trigonal PdB (P3̄m1, trigonal) was studied in HSE06, where its mean density of states in a window of roughly ±0.2 eV centred on EF equals 0.069 states/eV per atom.